Simulation summary

Compound; Space group; Case; Theory; Remark; Polycrystalline shear wave velocity [km s⁻¹]; Elastic Debye temperature θD [K]
MgFeRh4Al2; P4/mmm; -; HSE06; -; 3.675; 510.8
V-Co-Ga compound VCo4Ga3; Cmcm; -; PET-OMat-S (machine-learned potential); -; 2.754; 401.6
PbN3Cl; P21/m; -; PBEsol; -; 1.922; 250.6
Fe2Te3O12; P21/c; -; PBEsol; not the ground state; 2.163; 288.0
HfZr2TiN4 (hafnium zirconium titanium nitride); C2; -; MACE-MPA-0 (machine-learned potential); -; 3.976; 584.2
PdRuF6 (palladium ruthenium fluoride); P3; -; SevenNet-0 (machine-learned potential); -; 1.811; 244.9
CrRuCo4Al2; R-3m; -; r2SCAN; -; 3.736; 543.2
CaO6Br2; C2/c; -; r2SCAN; -; 2.167; 291.2
ScAlGe2O7; C2; -; r2SCAN; -; 2.809; 421.6
cubic cesium lead tribromide; Pm-3m; -; PBEsol; -; 1.351; 131.3
Au2Cs4SbP; Amm2; -; PBEsol; -; 0.946; 95.02
Sr4PSbICl; P-1; P-1 order; SevenNet-l3i5+D3(BJ) (machine-learned potential); -; 1.788; 183.0